Within HISS, Cu2 Ga1 Pd1 Sc4 (space group R-3m) is found to have a mean density of states in a window of roughly ±0.4 eV centred on EF of 0.491 states/eV per atom. Within DFT (PBEsol), europium substituting for calcium in Au1 Ca1 Cu1 La1 (space group F-43m) (1 in 8) is found to have a mean density of states in a window of roughly ±0.4 eV centred on EF of 0.794 states/eV per atom, a spin polarization near the Fermi level of 16.06 %, a net magnetic moment of the simulation cell (spin only) of 7.029 Bohr magnetons and a maximum local spin moment of 6.775 Bohr magnetons. Within OFR2, Mo1 Se8 Ti1 Zr2 (space group C2/m) is found to have a mean density of states in a window of roughly ±0.4 eV centred on EF of 0.510 states/eV per atom. TiCoAl4 (space group Amm2) was studied in HSE12s, where its mean density of states in a window of roughly ±0.4 eV centred on EF equals 0.404 states/eV per atom. Within HSE06 hybrid DFT, Hf2Al (space group I4/mcm) is found to have a mean density of states in a window of roughly ±0.4 eV centred on EF of 0.717 states/eV per atom. Within DFT (PBEsol), the (100) surface plane of Cu2 Ti1 (space group Cmcm) (3.9 Å film) is found to have a mean density of states in a window of roughly ±0.4 eV centred on EF of 1.091 states/eV per atom. Within DFT-LDA, a neutral silicon vacancy in Se3 Si1 Y4 (space group I4/mmm) (32-atom cell) is found to have a mean density of states in a window of roughly ±0.4 eV centred on EF of 0.421 states/eV per atom. A neutral C vacancy in Nb4ZnSnC2 (space group P-6m2) (32-atom cell) was studied in HSE06 hybrid DFT, where its mean density of states in a window of roughly ±0.4 eV centred on EF equals 0.436 states/eV per atom. Cadmium substituting for zinc (5-fold site) in Al1 Ge4 La2 Zn3 (space group P-4m2) (8.33% Cd) was studied in HSE06 hybrid DFT, where its mean density of states in a window of roughly ±0.4 eV centred on EF equals 0.298 states/eV per atom. A neutral Te vacancy (6-fold site) in In2HgTe2 (space group P-1) (30-atom cell) was studied in DFT (PBEsol), where its mean density of states in a window of roughly ±0.4 eV centred on EF equals 0.366 states/eV per atom. Nickel substituting for platinum in In2 Pt3 (space group P63/mmc) (1 in 24) was studied in DFT (PBEsol), where its mean density of states in a window of roughly ±0.4 eV centred on EF equals 0.234 states/eV per atom. Within r2SCAN meta-GGA, Fe1 Mn4 Pt3 (space group Pmmm) is found to have a mean density of states in a window of roughly ±0.4 eV centred on EF of 0.422 states/eV per atom, a spin polarization near the Fermi level of -3.99 % and a maximum local spin moment of 3.961 Bohr magnetons. Hafnium substituting for titanium (site 2 of 2) in Ru2 Ta1 Ti1 (space group Cmmm) (1 in 6) was studied in DFT (PBEsol), where its mean density of states in a window of roughly ±0.4 eV centred on EF equals 0.994 states/eV per atom. Within HSE06 hybrid DFT, a neutral molybdenum-on-titanium antisite in Au1 Mo1 Ti2 (space group P4/mmm) (32-atom cell) is found to have a mean density of states in a window of roughly ±0.4 eV centred on EF of 0.617 states/eV per atom. Fe substituting for Co (10-fold site) in ThCo9Si2 (space group I41/amd) (1 in 18) was studied in DFT (PBEsol), where its mean density of states in a window of roughly ±0.4 eV centred on EF equals 1.239 states/eV per atom, its spin polarization near the Fermi level equals -34.82 %, its net magnetic moment of the simulation cell (spin only) equals 16.5 Bohr magnetons and its maximum local spin moment equals 1.981 Bohr magnetons. A neutral Co-on-Mo antisite (site 2 of 2) in Mo2Rh3Co3 (space group P-6m2) (24-atom cell) was studied in SOGGA, where its mean density of states in a window of roughly ±0.4 eV centred on EF equals 0.932 states/eV per atom, its spin polarization near the Fermi level equals -16.78 %, its net magnetic moment of the simulation cell (spin only) equals 11.34 Bohr magnetons and its maximum local spin moment equals 1.944 Bohr magnetons. Ga substituting for Al (9-fold site) in PdAl5 (space group I4/mcm) (1 in 40) was studied in r²SCAN+SOC, where its mean density of states in a window of roughly ±0.4 eV centred on EF equals 0.248 states/eV per atom. Within DFT (PBEsol), molybdenum substituting for vanadium in B2 Cr1 V1 (space group Amm2) (1 in 7) is found to have a mean density of states in a window of roughly ±0.4 eV centred on EF of 0.544 states/eV per atom. Gold substituting for cobalt in Co1 Hf1 Si1 (space group Pnma) (1 in 8) was studied in AM05, where its mean density of states in a window of roughly ±0.4 eV centred on EF equals 0.672 states/eV per atom. Within r²SCAN+rVV10, CuInGa4O8 (space group F-43m) is found to have a mean density of states in a window of roughly ±0.4 eV centred on EF of 0.485 states/eV per atom, a spin polarization near the Fermi level of -10.85 % and a maximum local spin moment of 0.061 Bohr magnetons. Mo substituting for Nb (site 1 of 2) in NbS3-I (space group P-1) (1 in 8) was studied in rVV10, where its mean density of states in a window of roughly ±0.4 eV centred on EF equals 0.235 states/eV per atom. Within HISS, Cu3 Mg2 P1 (space group P63/mmc) is found to have a mean density of states in a window of roughly ±0.4 eV centred on EF of 0.134 states/eV per atom. Within DFT-LDA, C4 Ta1 Ti1 W1 Zr1 (space group Cm) is found to have a mean density of states in a window of roughly ±0.4 eV centred on EF of 0.354 states/eV per atom. Mo substituting for W (next to 8 Al and 4 Co) in W4CoCuAl10 (space group P4/mmm) (6.25% Mo) was studied in r2SCAN meta-GGA, where its mean density of states in a window of roughly ±0.4 eV centred on EF equals 0.244 states/eV per atom, its spin polarization near the Fermi level equals -45.31 %, its net magnetic moment of the simulation cell (spin only) equals 7.735 Bohr magnetons and its maximum local spin moment equals 1.736 Bohr magnetons.